DFT results

We ran r2SCAN meta-GGA on ReMoAu10 (Imm2) and found that its total magnetic moment per atom is 0.3 μ_B/atom.
We ran HSE06 hybrid DFT on the (001) surface plane of cubic MnO$_2$ (manganese dioxide) (Fd$\bar{3}$m, no. 227) (thickness t = 6.0 Å) (remark: not the ground state) and found that its total magnetic moment per atom is 1.0 μ_B/atom.
When monoclinic CoNi$_2$ (C2/c, no. 15) is calculated with r2SCAN meta-GGA, the total magnetic moment per atom is 1.1 μ_B/atom.
We ran r2SCAN meta-GGA on tetragonal MgSc$_2$Mn (P4/mmm, no. 123) and found that its total magnetic moment per atom is 0.5 μ_B/atom.
We ran DFT (PBEsol) on the (001) surface plane of orthorhombic V$_2$MoGe$_6$ (C222, no. 21) (thickness t = 13.2 Å) and found that its total magnetic moment per atom is 0.2 μ_B/atom.
We ran r2SCAN meta-GGA on CoNi5Cu10 (Cmmm) and found that its total magnetic moment per atom is 0.2 μ_B/atom.
We ran DFT (PBEsol) on the (110) surface plane of tetragonal RuFe$_2$Al$_3$ (P4/mmm, no. 123) (thickness t = 4.1 Å) and found that its total magnetic moment per atom is 0.7 μ_B/atom.
When the (010) surface of NbFeP (Pnma) (7.1 Å film) is calculated with DFT-LDA, the total magnetic moment per atom is 0.2 μ_B/atom.
When the (001) surface plane of cotunnite-type manganese(II) fluoride (thickness t = 10.3 Å) is calculated with HSEsol (remark: not the ground state), the total magnetic moment per atom is 1.7 μ_B/atom.
When the (100) surface of MnAg3S4 (I-42m) (5.6 Å film) is calculated with HSE12s, the total magnetic moment per atom is 0.2 μ_B/atom.
We ran DFT (PBEsol) on the (11$\bar{2}$0) surface plane of rhombohedral LaFe$_2$Si (R$\bar{3}$m, no. 166) (thickness t = 4.0 Å) and found that its total magnetic moment per atom is 0.9 μ_B/atom.
When PrRh3B2 (P6/mmm) is calculated with DFT (PBEsol), the total magnetic moment per atom is 0.3 μ_B/atom.
When tetragonal TiFe$_3$Al$_2$ (P4/mmm, no. 123) is calculated with DFT (PBEsol), the total magnetic moment per atom is 0.2 μ_B/atom.
When a (001)-cut slab of Ti$_5$Ru$_6$As (around 13 Å in thickness, indices relative to the ordered structure's axes, outermost Ti exchanged for Mn) is calculated with DFT (PBEsol), the total magnetic moment per atom is 0.6 μ_B/atom.
When trigonal U$_3$O$_8$ (triuranium octoxide) (P$\bar{3}$1m, no. 162) is calculated with TM, the total magnetic moment per atom is 0.2 μ_B/atom.
When the (010) surface plane of orthorhombic BaMo$_2$F$_8$ (Immm, no. 71) (thickness t = 8.3 Å) is calculated with HSE06 hybrid DFT (remark: not the ground state), the total magnetic moment per atom is 0.5 μ_B/atom.